Calculated properties

Sn2Se3 (P-3m1) by PBEsol+SOC -> electrical resistivity at 300 K 72.0 micro-ohm cm